Calculated properties

bare Cu(111) slab, Al atom (in C4H10AlO; bonded to O and C, and to 3 Cu of the surface) of the adsorbed product of the step AlMe2(OiPr) → AlMe(OiPr)* + Me*, coverage 1.14 per nm² by r²SCAN on r²SCAN+rVV10 geometries (remark: the product may have lower forms) -> Bader charge of Al (ground state) 2.04 e, Bader charge of Al (with the core hole, counting its charge) 1.38 e, adsorbate's gain of Bader electrons with the core hole (which overstates the charge transfer) 1.48